## Ca2Mn4N2AsP (space group Amm2)
LDA results
remark: not the ground state; doubtful: it includes the strain energy of another functional's geometry
energy of formation: -0.91 eV per atom

## ZnBiI (space group Cmcm)
r²SCAN+D3(BJ) results
energy of formation: -0.37 eV per atom

## magnesium orthovanadate (space group R3̄m, no. 166)
RPA@r²SCAN results
energy of formation: -2.74 eV per atom

## LaRuGe (space group P63/mmc)
r2SCAN results
energy of formation: -0.63 eV per atom

## IrCuGaAl intermetallic (space group Cmme, no. 67)
optB88-vdW results
energy of formation: -0.50 eV per atom

## YPtInAl₄ intermetallic (space group P4/mmm, no. 123)
r²SCAN+SOC results
energy of formation: -0.65 eV per atom

## hafnium tantalum niobium germanide HfTaNb₂Ge₂ (space group I4mm, no. 107)
OFR2 results
remark: doubtful: it includes the strain energy of another functional's geometry
energy of formation: -0.49 eV per atom

## Ge₂W (space group I4/mmm, no. 139)
TM results
remark: doubtful: the cell isn't fully relaxed
energy of formation: -0.13 eV per atom

## RbFeF6 (space group R-3m)
r2SCAN results
energy of formation: -2.39 eV per atom

## PbCu₂S₂Se (space group Imm2, no. 44)
rev-vdW-DF2 results
remark: doubtful: it includes the strain energy of another functional's geometry
energy of formation: -0.28 eV per atom

## Sc₅YSe₃S₃ (space group Cm, no. 8)
PET-OMat-S (machine-learned potential) results
energy of formation: -1.77 eV per atom

## AlB2-type tantalum diboride
r2SCAN results
energy of formation: -0.68 eV per atom
experiment: formation enthalpy -50 kcal/mol (298 K)